Relaxed structures from a DFT study of the reaction O-AlMe(OiPr)* + H2O → O-Al(OH)(OiPr)* + CH4 (co-reactant's ligand exchange; following O-H* + AlMe2(OiPr) → O-AlMe(OiPr)* + CH4; the grafted Al is bonded to two O and one OH of the surface) on hydroxylated monoclinic HfO2(001), with 7.6 bridging OH per nm²

They can include metastable forms, forms that only their symmetry keeps from distorting, and reference structures, such as a clean host or a free molecule. Many lattices were held, and may come from another functional. Learned potentials proposed many of the starting structures, and made any amorphous part.

A slab (1 Al, 4 C, 27 H, 32 Hf and 74 O atoms), relaxed in r2SCAN+rVV10 with the first 36 atoms held:
138
Lattice="10.179 0 0 0 10.3684 0 0 0 27.5" pbc="T T F"
H 3.292 1.962 6
H 8.381 1.962 6.001
H 3.289 7.146 6
H 8.379 7.145 6
O 3.831 1.323 6.473
O 8.92 1.323 6.473
O 3.829 6.508 6.472
O 8.919 6.507 6.472
H 0.565 0.193 6.641
H 5.654 0.192 6.641
H 0.564 5.377 6.64
H 5.653 5.374 6.643
O 4.339 3.886 6.775
O 9.429 3.885 6.775
O 4.34 9.069 6.774
O 9.429 9.069 6.774
O 1.188 0.791 7.1
O 6.277 0.791 7.099
O 1.187 5.975 7.099
O 6.276 5.973 7.1
Hf 2.993 4.966 7.691
Hf 8.083 4.966 7.691
Hf 2.994 10.15 7.691
Hf 8.083 10.15 7.691
Hf 5.069 2.405 7.925
Hf 10.159 2.406 7.924
Hf 5.069 7.59 7.924
Hf 10.158 7.59 7.924
O 1.733 3.438 8.218
O 6.823 3.437 8.218
O 1.733 8.621 8.218
O 6.823 8.621 8.218
O 3.591 1.225 9.029
O 8.681 1.225 9.029
O 3.591 6.409 9.028
O 8.681 6.409 9.028
O 4.036 3.885 9.299
O 9.121 3.886 9.301
O 4.035 9.072 9.311
O 9.123 9.073 9.314
O 5.904 1.639 9.826
O 0.808 1.652 9.84
O 0.808 6.84 9.83
O 5.905 6.827 9.822
Hf 2.469 2.77 10.193
Hf 7.552 2.77 10.19
Hf 2.458 7.965 10.199
Hf 7.549 7.959 10.198
Hf 4.693 5.402 10.642
Hf 9.782 5.404 10.642
Hf 4.702 0.215 10.656
Hf 9.798 0.213 10.663
O 1.299 4.269 10.913
O 6.376 4.252 10.935
O 1.315 9.465 10.939
O 6.392 9.445 10.951
O 3.129 1.322 11.608
O 8.217 1.33 11.61
O 3.124 6.517 11.587
O 8.212 6.516 11.59
O 3.614 3.831 11.846
O 8.698 3.844 11.848
O 3.627 9.031 11.88
O 8.71 9.026 11.885
O 5.466 0.908 12.52
O 0.346 6.071 12.512
O 5.447 6.097 12.501
O 0.35 0.88 12.551
Hf 2.051 4.949 12.778
Hf 7.134 4.957 12.795
Hf 2.07 10.13 12.848
Hf 7.153 10.132 12.829
Hf 9.35 2.4 13.242
Hf 4.258 2.369 13.26
Hf 4.281 7.588 13.26
Hf 9.377 7.574 13.265
O 0.842 3.503 13.576
O 5.909 3.53 13.633
O 0.912 8.621 13.555
O 5.973 8.676 13.605
O 2.717 6.452 14.142
O 2.692 1.285 14.197
O 7.772 1.289 14.211
O 7.802 6.452 14.152
O 3.148 3.943 14.381
O 8.229 3.946 14.398
O 3.204 9.134 14.481
O 8.287 9.144 14.482
O 4.962 1.746 15.215
O 10.028 1.804 15.205
O 5.027 6.863 15.194
O 10.103 6.897 15.222
Hf 1.653 2.759 15.467
Hf 6.708 2.77 15.486
Hf 1.7 7.901 15.482
Hf 6.726 7.955 15.507
Hf 3.752 5.366 15.739
Hf 8.865 0.269 15.819
Hf 8.824 5.394 15.761
Hf 3.754 0.218 15.974
O 0.451 9.519 16.119
O 0.48 4.393 16.302
O 5.526 9.413 16.344
O 5.571 4.386 16.352
H 1.09 10.168 16.505
O 2.115 1.202 16.692
H 1.114 5.033 16.7
O 2.407 6.413 16.687
O 7.516 6.511 16.716
O 7.275 1.205 16.756
H 6.197 5.004 16.787
O 2.953 3.756 16.908
O 8.02 3.767 16.923
O 2.786 8.971 17.029
O 7.916 9.126 17.059
H 3.584 3.15 17.307
H 8.596 3.155 17.396
H 3.323 8.32 17.49
H 8.342 8.461 17.61
H 0.647 1.184 17.671
Al 6.33 10.337 17.693
O 9.837 1.148 17.802
O 4.67 0.811 17.857
H 9.656 0.705 18.638
H 3.137 1.923 18.609
H 5.268 3.202 18.844
C 4.036 1.428 18.993
C 6.865 9.841 19.535
H 2.877 10.052 19.468
C 4.949 2.479 19.602
H 7.959 9.857 19.648
H 6.582 8.793 19.719
C 3.551 0.377 19.978
H 5.845 2.033 20.038
H 6.462 0.047 20.37
H 4.42 3.025 20.388
H 4.377 10.177 20.408
H 3.004 0.857 20.796

A slab (1 Al, 4 C, 27 H, 32 Hf and 74 O atoms), relaxed in r2SCAN+rVV10 with the first 36 atoms held:
138
Lattice="10.179 0 0 0 10.3684 0 0 0 27.5" pbc="T T F"
H 3.292 1.962 6
H 8.381 1.962 6.001
H 3.289 7.146 6
H 8.379 7.145 6
O 3.831 1.323 6.473
O 8.92 1.323 6.473
O 3.829 6.508 6.472
O 8.919 6.507 6.472
H 0.565 0.193 6.641
H 5.654 0.192 6.641
H 0.564 5.377 6.64
H 5.653 5.374 6.643
O 4.339 3.886 6.775
O 9.429 3.885 6.775
O 4.34 9.069 6.774
O 9.429 9.069 6.774
O 1.188 0.791 7.1
O 6.277 0.791 7.099
O 1.187 5.975 7.099
O 6.276 5.973 7.1
Hf 2.993 4.966 7.691
Hf 8.083 4.966 7.691
Hf 2.994 10.15 7.691
Hf 8.083 10.15 7.691
Hf 5.069 2.405 7.925
Hf 10.159 2.406 7.924
Hf 5.069 7.59 7.924
Hf 10.158 7.59 7.924
O 1.733 3.438 8.218
O 6.823 3.437 8.218
O 1.733 8.621 8.218
O 6.823 8.621 8.218
O 3.591 1.225 9.029
O 8.681 1.225 9.029
O 3.591 6.409 9.028
O 8.681 6.409 9.028
O 4.036 3.885 9.299
O 9.121 3.886 9.301
O 4.035 9.072 9.311
O 9.123 9.073 9.314
O 5.904 1.639 9.826
O 0.807 1.652 9.841
O 0.808 6.84 9.83
O 5.905 6.827 9.821
Hf 2.469 2.77 10.193
Hf 7.552 2.77 10.19
Hf 2.458 7.965 10.199
Hf 7.549 7.959 10.198
Hf 4.693 5.402 10.643
Hf 9.782 5.403 10.642
Hf 4.702 0.215 10.657
Hf 9.798 0.213 10.663
O 1.299 4.269 10.913
O 6.376 4.252 10.935
O 1.315 9.465 10.939
O 6.392 9.445 10.952
O 3.129 1.321 11.608
O 8.217 1.33 11.61
O 3.124 6.517 11.588
O 8.212 6.516 11.59
O 3.614 3.831 11.845
O 8.698 3.844 11.848
O 3.627 9.031 11.88
O 8.711 9.026 11.885
O 5.466 0.908 12.52
O 0.346 6.07 12.512
O 5.447 6.097 12.501
O 0.35 0.879 12.552
Hf 2.051 4.949 12.778
Hf 7.134 4.957 12.795
Hf 2.07 10.13 12.848
Hf 7.153 10.132 12.829
Hf 9.349 2.4 13.242
Hf 4.258 2.369 13.261
Hf 4.281 7.588 13.261
Hf 9.377 7.575 13.265
O 0.842 3.502 13.576
O 5.91 3.529 13.633
O 0.912 8.62 13.555
O 5.972 8.676 13.606
O 2.717 6.452 14.142
O 2.691 1.286 14.198
O 7.772 1.289 14.212
O 7.801 6.453 14.152
O 3.149 3.943 14.381
O 8.229 3.947 14.398
O 3.204 9.135 14.482
O 8.287 9.144 14.482
O 4.962 1.747 15.216
O 10.028 1.804 15.206
O 5.026 6.864 15.194
O 10.102 6.898 15.223
Hf 1.653 2.759 15.467
Hf 6.708 2.77 15.486
Hf 1.699 7.902 15.482
Hf 6.726 7.955 15.508
Hf 3.752 5.366 15.739
Hf 8.865 0.269 15.819
Hf 8.824 5.394 15.761
Hf 3.754 0.218 15.976
O 0.451 9.52 16.119
O 0.48 4.394 16.302
O 5.526 9.414 16.346
O 5.572 4.387 16.351
H 1.089 10.168 16.507
O 2.115 1.203 16.693
H 1.114 5.034 16.699
O 2.406 6.413 16.687
O 7.514 6.51 16.716
O 7.275 1.205 16.757
H 6.198 5.006 16.785
O 2.952 3.756 16.907
O 8.02 3.767 16.924
O 2.785 8.972 17.03
O 7.916 9.125 17.058
H 3.582 3.151 17.311
H 8.598 3.154 17.393
H 3.322 8.319 17.49
H 8.343 8.461 17.61
H 0.648 1.186 17.668
Al 6.33 10.338 17.694
O 9.837 1.149 17.8
O 4.671 0.812 17.859
H 9.657 0.711 18.64
H 3.136 1.923 18.609
H 5.265 3.21 18.836
C 4.037 1.433 18.994
C 6.864 9.84 19.536
H 2.887 10.054 19.478
C 4.947 2.49 19.597
H 7.959 9.838 19.645
H 6.565 8.798 19.726
C 3.555 0.386 19.985
H 5.844 2.047 20.035
H 6.474 0.058 20.369
H 4.418 3.038 20.382
H 4.384 10.194 20.421
H 3.004 0.869 20.798

A slab (1 Al, 4 C, 27 H, 32 Hf and 74 O atoms), relaxed in r2SCAN+rVV10 with the first 36 atoms held:
138
Lattice="10.179 0 0 0 10.3684 0 0 0 27.5" pbc="T T F"
H 3.292 1.962 6
H 8.381 1.962 6.001
H 3.289 7.146 6
H 8.379 7.145 6
O 3.831 1.323 6.473
O 8.92 1.324 6.473
O 3.829 6.508 6.472
O 8.919 6.507 6.472
H 0.565 0.193 6.641
H 5.654 0.192 6.641
H 0.564 5.377 6.64
H 5.653 5.374 6.643
O 4.339 3.886 6.775
O 9.429 3.885 6.775
O 4.34 9.07 6.774
O 9.429 9.07 6.774
O 1.188 0.791 7.1
O 6.277 0.791 7.099
O 1.187 5.975 7.099
O 6.276 5.973 7.1
Hf 2.993 4.966 7.691
Hf 8.083 4.966 7.691
Hf 2.994 10.15 7.691
Hf 8.083 10.15 7.691
Hf 5.069 2.406 7.925
Hf 10.158 2.406 7.924
Hf 5.069 7.59 7.924
Hf 10.158 7.59 7.924
O 1.733 3.438 8.218
O 6.823 3.437 8.218
O 1.733 8.621 8.218
O 6.823 8.621 8.218
O 3.591 1.225 9.029
O 8.681 1.225 9.029
O 3.592 6.409 9.028
O 8.681 6.409 9.028
O 4.036 3.885 9.299
O 9.121 3.886 9.301
O 4.035 9.071 9.31
O 9.123 9.073 9.314
O 5.904 1.639 9.827
O 0.808 1.653 9.841
O 0.808 6.84 9.83
O 5.906 6.828 9.822
Hf 2.469 2.77 10.193
Hf 7.552 2.77 10.19
Hf 2.458 7.965 10.199
Hf 7.55 7.959 10.198
Hf 4.694 5.402 10.642
Hf 9.782 5.403 10.642
Hf 4.703 0.215 10.657
Hf 9.799 0.212 10.662
O 1.299 4.269 10.913
O 6.377 4.252 10.935
O 1.316 9.465 10.939
O 6.392 9.446 10.951
O 3.129 1.322 11.609
O 8.217 1.33 11.61
O 3.125 6.517 11.588
O 8.213 6.515 11.59
O 3.615 3.831 11.846
O 8.698 3.844 11.847
O 3.628 9.032 11.88
O 8.711 9.026 11.883
O 5.466 0.907 12.521
O 0.346 6.07 12.512
O 5.447 6.097 12.501
O 0.35 0.878 12.552
Hf 2.052 4.948 12.778
Hf 7.134 4.957 12.795
Hf 2.071 10.13 12.849
Hf 7.154 10.133 12.828
Hf 9.35 2.4 13.242
Hf 4.258 2.369 13.261
Hf 4.282 7.588 13.26
Hf 9.378 7.575 13.264
O 0.844 3.502 13.576
O 5.91 3.529 13.633
O 0.914 8.618 13.553
O 5.974 8.675 13.605
O 2.718 6.452 14.142
O 2.692 1.285 14.199
O 7.773 1.29 14.211
O 7.802 6.453 14.152
O 3.149 3.943 14.382
O 8.23 3.946 14.398
O 3.205 9.135 14.482
O 8.289 9.144 14.479
O 4.963 1.747 15.218
O 10.03 1.804 15.205
O 5.027 6.863 15.193
O 10.103 6.897 15.223
Hf 1.654 2.758 15.468
Hf 6.709 2.77 15.486
Hf 1.701 7.9 15.481
Hf 6.727 7.954 15.506
Hf 3.753 5.366 15.739
Hf 8.867 0.268 15.817
Hf 8.825 5.393 15.76
Hf 3.756 0.217 15.977
O 0.454 9.52 16.115
O 0.482 4.393 16.302
O 5.529 9.413 16.345
O 5.574 4.388 16.35
H 1.092 10.168 16.505
O 2.118 1.203 16.694
H 1.116 5.034 16.7
O 2.407 6.412 16.687
O 7.514 6.508 16.715
O 7.278 1.204 16.755
H 6.2 5.01 16.779
O 2.955 3.756 16.908
O 8.023 3.766 16.923
O 2.787 8.97 17.03
O 7.919 9.122 17.054
H 3.585 3.15 17.309
H 8.602 3.152 17.39
H 3.32 8.316 17.493
H 8.346 8.459 17.607
H 0.651 1.182 17.673
Al 6.335 10.336 17.693
O 9.84 1.148 17.8
O 4.676 0.809 17.861
H 9.654 0.715 18.641
H 3.145 1.923 18.612
H 5.271 3.219 18.814
C 4.05 1.438 18.995
C 6.877 9.843 19.534
H 2.91 10.059 19.503
C 4.963 2.501 19.582
H 7.972 9.822 19.636
H 6.559 8.809 19.736
C 3.58 0.399 19.998
H 5.866 2.064 20.013
H 6.503 0.074 20.366
H 4.44 3.052 20.37
H 4.413 10.215 20.434
H 3.031 0.887 20.81

A slab (1 Al, 3 C, 23 H, 32 Hf and 74 O atoms), relaxed in r2SCAN+rVV10 with the first 36 atoms held:
133
Lattice="10.179 0 0 0 10.3684 0 0 0 27.5" pbc="T T F"
H 3.292 1.962 6
H 8.381 1.962 6.001
H 3.289 7.146 6
H 8.379 7.145 6
O 3.831 1.323 6.473
O 8.92 1.323 6.473
O 3.829 6.508 6.472
O 8.919 6.507 6.472
H 0.565 0.193 6.641
H 5.654 0.192 6.641
H 0.564 5.377 6.64
H 5.653 5.374 6.643
O 4.339 3.886 6.775
O 9.429 3.885 6.775
O 4.34 9.069 6.774
O 9.429 9.069 6.774
O 1.188 0.791 7.1
O 6.277 0.791 7.099
O 1.187 5.975 7.099
O 6.276 5.973 7.1
Hf 2.993 4.966 7.691
Hf 8.083 4.966 7.691
Hf 2.994 10.15 7.691
Hf 8.083 10.15 7.691
Hf 5.069 2.405 7.925
Hf 10.159 2.406 7.924
Hf 5.069 7.59 7.924
Hf 10.158 7.59 7.924
O 1.733 3.438 8.218
O 6.823 3.437 8.218
O 1.733 8.621 8.218
O 6.823 8.621 8.218
O 3.591 1.225 9.029
O 8.681 1.225 9.029
O 3.591 6.409 9.028
O 8.681 6.409 9.028
O 4.034 3.885 9.303
O 9.122 3.887 9.304
O 4.031 9.07 9.311
O 9.125 9.073 9.312
O 0.811 1.647 9.838
O 5.903 1.642 9.823
O 0.811 6.834 9.828
O 5.905 6.828 9.824
Hf 2.466 2.773 10.196
Hf 7.551 2.769 10.19
Hf 2.456 7.964 10.202
Hf 7.553 7.956 10.195
Hf 4.695 0.218 10.649
Hf 4.693 5.404 10.647
Hf 9.785 5.403 10.644
Hf 9.798 0.214 10.664
O 1.295 4.262 10.931
O 6.379 4.254 10.936
O 6.39 9.449 10.934
O 1.305 9.451 10.958
O 3.128 1.326 11.602
O 8.22 1.33 11.602
O 3.123 6.518 11.594
O 8.218 6.512 11.588
O 3.615 3.837 11.856
O 8.702 3.844 11.856
O 3.623 9.034 11.882
O 8.709 9.022 11.877
O 5.463 0.911 12.505
O 0.36 6.085 12.514
O 5.445 6.095 12.507
O 0.351 0.891 12.556
Hf 2.053 4.944 12.799
Hf 7.134 4.957 12.797
Hf 7.137 10.128 12.801
Hf 2.077 10.143 12.857
Hf 9.358 2.409 13.25
Hf 4.265 2.375 13.263
Hf 4.267 7.586 13.264
Hf 9.388 7.575 13.263
O 0.84 3.507 13.602
O 5.926 3.528 13.633
O 0.878 8.683 13.617
O 5.967 8.666 13.586
O 7.816 6.448 14.147
O 2.704 1.3 14.183
O 7.777 1.277 14.183
O 2.698 6.463 14.157
O 3.154 3.944 14.403
O 8.237 3.944 14.414
O 8.275 9.118 14.448
O 3.201 9.14 14.485
O 5.01 1.732 15.193
O 5.019 6.863 15.196
O 10.098 6.934 15.244
O 10.023 1.793 15.257
Hf 1.66 2.744 15.511
Hf 6.729 2.774 15.486
Hf 6.717 7.937 15.495
Hf 1.695 7.951 15.527
Hf 8.865 0.21 15.729
Hf 3.73 5.378 15.757
Hf 8.834 5.41 15.766
Hf 3.795 0.229 15.979
O 0.467 4.399 16.321
O 5.557 4.374 16.331
O 5.591 9.432 16.309
O 0.451 9.6 16.273
H 1.092 10.279 16.631
O 2.203 1.221 16.677
H 1.099 5.022 16.742
O 2.392 6.446 16.698
O 7.535 6.536 16.716
O 7.407 1.212 16.764
H 6.174 4.953 16.821
O 2.93 3.792 16.937
O 7.983 3.811 16.939
O 2.842 8.987 17.032
O 7.95 9.139 17.058
H 3.508 3.193 17.42
H 8.508 3.227 17.492
H 3.336 8.346 17.55
H 8.399 8.452 17.563
Al 6.403 10.337 17.658
O 4.77 0.821 17.828
H 3.258 1.914 18.657
H 5.432 3.174 18.86
C 4.172 1.416 19.005
O 6.696 10.012 19.33
H 3.031 10.031 19.5
C 5.125 2.432 19.606
H 7.489 9.563 19.618
C 3.736 0.342 19.985
H 6.016 1.932 19.991
H 4.601 10.149 20.342
H 4.638 2.962 20.429
H 3.232 0.805 20.837

A slab (1 Al, 3 C, 23 H, 32 Hf and 74 O atoms), relaxed in r2SCAN+rVV10 with the first 36 atoms held:
133
Lattice="10.179 0 0 0 10.3684 0 0 0 27.5" pbc="T T F"
H 3.292 1.962 6
H 8.381 1.962 6.001
H 3.289 7.146 6
H 8.379 7.145 6
O 3.831 1.323 6.473
O 8.92 1.323 6.473
O 3.829 6.508 6.472
O 8.919 6.507 6.472
H 0.565 0.193 6.641
H 5.654 0.192 6.641
H 0.564 5.377 6.64
H 5.653 5.374 6.643
O 4.339 3.886 6.775
O 9.429 3.885 6.775
O 4.34 9.069 6.774
O 9.429 9.069 6.774
O 1.188 0.791 7.1
O 6.277 0.791 7.099
O 1.187 5.975 7.099
O 6.276 5.973 7.1
Hf 2.993 4.966 7.691
Hf 8.083 4.966 7.691
Hf 2.994 10.15 7.691
Hf 8.083 10.15 7.691
Hf 5.069 2.405 7.925
Hf 10.159 2.406 7.924
Hf 5.069 7.59 7.924
Hf 10.158 7.59 7.924
O 1.733 3.438 8.218
O 6.823 3.437 8.218
O 1.733 8.621 8.218
O 6.823 8.621 8.218
O 3.591 1.225 9.029
O 8.681 1.225 9.029
O 3.591 6.409 9.028
O 8.681 6.409 9.028
O 4.034 3.886 9.302
O 9.122 3.887 9.303
O 4.031 9.071 9.313
O 9.125 9.073 9.311
O 0.811 1.647 9.839
O 5.902 1.642 9.825
O 0.811 6.835 9.828
O 5.905 6.828 9.824
Hf 2.467 2.773 10.196
Hf 7.551 2.769 10.19
Hf 2.456 7.965 10.203
Hf 7.553 7.956 10.195
Hf 4.693 5.404 10.647
Hf 9.785 5.403 10.644
Hf 4.695 0.218 10.65
Hf 9.799 0.213 10.664
O 1.297 4.264 10.929
O 6.379 4.255 10.937
O 6.39 9.449 10.934
O 1.306 9.451 10.959
O 3.129 1.325 11.599
O 8.22 1.33 11.6
O 3.123 6.518 11.595
O 8.218 6.512 11.587
O 3.617 3.835 11.855
O 8.701 3.844 11.854
O 3.622 9.035 11.888
O 8.711 9.021 11.874
O 5.462 0.909 12.511
O 0.361 6.085 12.514
O 5.443 6.094 12.509
O 0.35 0.889 12.556
Hf 2.055 4.947 12.797
Hf 7.135 4.959 12.796
Hf 7.137 10.125 12.802
Hf 2.078 10.145 12.86
Hf 9.355 2.408 13.246
Hf 4.267 2.377 13.263
Hf 4.268 7.585 13.269
Hf 9.392 7.577 13.262
O 0.84 3.507 13.595
O 5.929 3.525 13.634
O 0.884 8.681 13.621
O 5.969 8.662 13.586
O 7.821 6.452 14.144
O 2.708 1.305 14.173
O 7.776 1.279 14.179
O 2.695 6.467 14.161
O 3.156 3.948 14.397
O 8.239 3.948 14.41
O 8.275 9.121 14.441
O 3.201 9.149 14.502
O 5.003 1.74 15.219
O 5.017 6.862 15.196
O 10.098 6.936 15.249
O 10.02 1.797 15.251
Hf 1.659 2.745 15.496
Hf 6.731 2.78 15.49
Hf 6.726 7.923 15.496
Hf 1.693 7.952 15.536
Hf 8.869 0.208 15.721
Hf 3.733 5.375 15.758
Hf 8.837 5.406 15.766
Hf 3.796 0.224 15.996
O 0.478 4.397 16.321
O 5.566 4.383 16.331
O 5.582 9.427 16.301
O 0.453 9.605 16.269
O 2.191 1.211 16.65
H 1.096 10.295 16.609
H 1.106 5.025 16.741
O 2.397 6.442 16.704
O 7.496 6.49 16.702
O 7.414 1.218 16.755
H 6.188 4.996 16.778
O 2.948 3.768 16.933
O 8.002 3.801 16.939
O 7.934 9.122 17.018
O 2.839 8.989 17.056
H 3.558 3.133 17.324
H 8.564 3.2 17.435
H 3.34 8.33 17.546
Al 6.435 10.317 17.628
H 8.334 8.605 17.727
O 4.799 0.815 17.888
H 2.556 2.277 18.93
H 4.948 3.33 18.935
H 2.416 0.53 19.146
C 4.456 1.239 19.228
O 6.946 9.854 19.217
H 6.323 2.329 19.422
C 2.968 1.417 19.458
C 5.25 2.489 19.568
H 4.77 0.426 19.898
H 6.548 10.159 20.03
H 2.812 1.569 20.531
H 5.084 2.778 20.61

A slab (1 Al, 3 C, 23 H, 32 Hf and 74 O atoms), relaxed in r2SCAN+rVV10 with the first 36 atoms held:
133
Lattice="10.179 0 0 0 10.3684 0 0 0 27.5" pbc="T T F"
H 3.292 1.962 6
H 8.381 1.962 6.001
H 3.289 7.146 6
H 8.379 7.145 6
O 3.831 1.323 6.473
O 8.92 1.323 6.473
O 3.829 6.508 6.472
O 8.919 6.507 6.472
H 0.565 0.193 6.641
H 5.654 0.192 6.641
H 0.564 5.377 6.64
H 5.653 5.374 6.643
O 4.339 3.886 6.775
O 9.429 3.885 6.775
O 4.34 9.069 6.774
O 9.429 9.069 6.774
O 1.188 0.791 7.1
O 6.277 0.791 7.099
O 1.187 5.975 7.099
O 6.276 5.973 7.1
Hf 2.993 4.966 7.691
Hf 8.083 4.966 7.691
Hf 2.994 10.15 7.691
Hf 8.083 10.15 7.691
Hf 5.069 2.405 7.925
Hf 10.159 2.406 7.924
Hf 5.069 7.59 7.924
Hf 10.158 7.59 7.924
O 1.733 3.438 8.218
O 6.823 3.437 8.218
O 1.733 8.621 8.218
O 6.823 8.621 8.218
O 3.591 1.225 9.029
O 8.681 1.225 9.029
O 3.591 6.409 9.028
O 8.681 6.409 9.028
O 4.033 3.886 9.304
O 9.123 3.887 9.303
O 4.031 9.07 9.31
O 9.126 9.073 9.311
O 0.812 1.646 9.839
O 5.901 1.645 9.825
O 0.811 6.834 9.828
O 5.903 6.831 9.827
Hf 2.467 2.772 10.197
Hf 7.552 2.77 10.19
Hf 2.456 7.964 10.202
Hf 7.554 7.956 10.194
Hf 4.696 0.217 10.649
Hf 4.693 5.404 10.648
Hf 9.786 5.402 10.644
Hf 9.798 0.213 10.665
O 1.296 4.261 10.931
O 6.382 4.26 10.93
O 6.395 9.454 10.928
O 1.303 9.449 10.961
O 3.127 1.325 11.604
O 8.221 1.331 11.601
O 3.122 6.519 11.594
O 8.219 6.512 11.587
O 3.615 3.836 11.859
O 8.704 3.843 11.854
O 3.622 9.037 11.88
O 8.711 9.02 11.875
O 5.461 0.903 12.507
O 0.361 6.081 12.515
O 5.439 6.087 12.513
O 0.349 0.889 12.559
Hf 2.053 4.94 12.8
Hf 7.135 4.957 12.794
Hf 7.14 10.127 12.8
Hf 2.075 10.141 12.859
Hf 9.355 2.41 13.249
Hf 4.268 2.371 13.263
Hf 4.267 7.591 13.262
Hf 9.388 7.572 13.263
O 0.846 3.503 13.603
O 5.935 3.513 13.614
O 0.88 8.677 13.62
O 5.973 8.659 13.572
O 7.814 6.452 14.144
O 2.702 1.297 14.188
O 7.779 1.277 14.181
O 2.695 6.458 14.157
O 3.168 3.93 14.416
O 8.237 3.946 14.409
O 8.276 9.121 14.444
O 3.196 9.14 14.485
O 5.008 1.735 15.193
O 5.005 6.889 15.191
O 10.017 1.801 15.259
O 10.096 6.926 15.251
Hf 1.658 2.735 15.509
Hf 6.723 2.78 15.486
Hf 6.721 7.935 15.491
Hf 1.69 7.952 15.532
Hf 8.865 0.21 15.728
Hf 3.743 5.383 15.737
Hf 8.821 5.404 15.77
Hf 3.788 0.236 15.98
O 0.454 4.402 16.337
O 5.591 4.422 16.279
O 5.579 9.434 16.284
O 0.452 9.602 16.265
H 1.1 5.09 16.622
H 1.095 10.294 16.61
O 2.172 1.202 16.679
H 6.21 5.054 16.708
O 2.394 6.433 16.704
O 7.481 6.497 16.703
O 7.407 1.218 16.761
O 2.954 3.775 16.893
O 7.991 3.8 16.94
O 2.843 8.982 17.037
O 7.928 9.131 17.032
H 8.538 3.199 17.453
H 3.368 8.334 17.515
Al 6.417 10.316 17.632
H 8.325 8.593 17.726
O 4.783 0.792 17.825
H 2.674 3.883 17.805
H 3.383 2.081 18.515
H 5.577 3.187 18.701
C 4.224 1.521 18.93
O 6.875 9.844 19.235
C 5.246 2.497 19.483
H 2.932 10.267 19.493
H 6.126 1.979 19.877
C 3.661 0.562 19.964
H 6.353 10.085 19.998
H 4.808 3.084 20.296
H 4.439 10.313 20.424
H 3.16 1.118 20.762

A slab (1 Al, 3 C, 23 H, 32 Hf and 74 O atoms), relaxed in r2SCAN+rVV10 with the first 36 atoms held:
133
Lattice="10.179 0 0 0 10.3684 0 0 0 27.5" pbc="T T F"
H 3.292 1.962 6
H 8.381 1.962 6.001
H 3.289 7.146 6
H 8.379 7.145 6
O 3.831 1.323 6.473
O 8.92 1.324 6.473
O 3.829 6.508 6.472
O 8.919 6.507 6.472
H 0.565 0.193 6.641
H 5.654 0.192 6.641
H 0.564 5.377 6.64
H 5.653 5.374 6.643
O 4.339 3.886 6.775
O 9.429 3.885 6.775
O 4.34 9.07 6.774
O 9.429 9.07 6.774
O 1.188 0.791 7.1
O 6.277 0.791 7.099
O 1.187 5.975 7.099
O 6.276 5.973 7.1
Hf 2.993 4.966 7.691
Hf 8.083 4.966 7.691
Hf 2.994 10.15 7.691
Hf 8.083 10.15 7.691
Hf 5.069 2.406 7.925
Hf 10.158 2.406 7.924
Hf 5.069 7.59 7.924
Hf 10.158 7.59 7.924
O 1.733 3.438 8.218
O 6.823 3.437 8.218
O 1.733 8.621 8.218
O 6.823 8.621 8.218
O 3.591 1.225 9.029
O 8.681 1.225 9.029
O 3.592 6.409 9.028
O 8.681 6.409 9.028
O 4.034 3.885 9.303
O 9.122 3.887 9.304
O 4.032 9.07 9.31
O 9.125 9.073 9.312
O 0.811 1.647 9.838
O 5.903 1.642 9.824
O 0.811 6.835 9.829
O 5.905 6.828 9.824
Hf 2.466 2.773 10.196
Hf 7.552 2.769 10.191
Hf 2.457 7.964 10.202
Hf 7.553 7.955 10.195
Hf 4.696 0.218 10.649
Hf 4.693 5.403 10.647
Hf 9.785 5.402 10.645
Hf 9.798 0.213 10.664
O 1.296 4.262 10.931
O 6.38 4.254 10.935
O 6.391 9.45 10.933
O 1.306 9.451 10.958
O 3.128 1.325 11.602
O 8.22 1.33 11.602
O 3.123 6.518 11.594
O 8.219 6.512 11.588
O 3.616 3.837 11.855
O 8.702 3.843 11.855
O 3.623 9.034 11.881
O 8.709 9.022 11.876
O 5.463 0.909 12.507
O 0.36 6.083 12.515
O 5.444 6.093 12.507
O 0.351 0.889 12.556
Hf 2.053 4.944 12.799
Hf 7.135 4.957 12.796
Hf 7.137 10.127 12.801
Hf 2.077 10.142 12.857
Hf 9.358 2.409 13.25
Hf 4.265 2.375 13.264
Hf 4.266 7.586 13.263
Hf 9.388 7.575 13.263
O 0.841 3.505 13.601
O 5.927 3.526 13.631
O 0.879 8.682 13.617
O 5.968 8.664 13.584
O 7.815 6.448 14.147
O 2.705 1.298 14.184
O 7.777 1.277 14.183
O 2.698 6.463 14.158
O 3.154 3.944 14.402
O 8.238 3.944 14.412
O 8.275 9.119 14.447
O 3.201 9.139 14.484
O 5.01 1.734 15.194
O 5.018 6.863 15.197
O 10.097 6.935 15.245
O 10.023 1.793 15.257
Hf 1.659 2.744 15.512
Hf 6.729 2.774 15.485
Hf 6.717 7.936 15.494
Hf 1.695 7.95 15.527
Hf 8.864 0.21 15.728
Hf 3.731 5.378 15.757
Hf 8.835 5.408 15.767
Hf 3.794 0.229 15.977
O 0.47 4.402 16.319
O 5.56 4.378 16.328
O 5.591 9.433 16.304
O 0.451 9.6 16.272
H 1.092 10.28 16.631
O 2.203 1.222 16.678
H 1.103 5.031 16.733
O 2.39 6.444 16.699
O 7.533 6.532 16.716
O 7.407 1.211 16.764
H 6.178 4.965 16.808
O 2.932 3.791 16.936
O 7.988 3.808 16.936
O 2.842 8.986 17.03
O 7.949 9.137 17.057
H 3.508 3.191 17.42
H 8.506 3.226 17.497
H 3.335 8.346 17.551
H 8.397 8.45 17.562
Al 6.403 10.335 17.657
O 4.77 0.818 17.826
H 3.263 1.922 18.649
H 5.442 3.177 18.833
C 4.177 1.425 18.997
O 6.694 10.01 19.329
H 3.034 10.047 19.512
C 5.135 2.444 19.587
H 7.491 9.566 19.616
C 3.741 0.362 19.989
H 6.026 1.944 19.974
H 4.652 2.982 20.407
H 4.606 10.172 20.351
H 3.238 0.835 20.838
